{"compound": "CoSi", "space_group": "P213", "system": "I bound to the Si vacancy", "method": "PBEsol on rescaled r2SCAN geometries", "remark": "not checked against measurements; the small cell strains the interstitial, raising its energy", "log10 of the vacancy concentration per host atom required to trap 50% of the I at 100 °C": -116.2, "log10 of the vacancy concentration per host atom required to trap 50% of the I at 400 °C": -64.2, "log10 of the vacancy concentration per host atom required to trap 50% of the I at 800 °C": -40.2}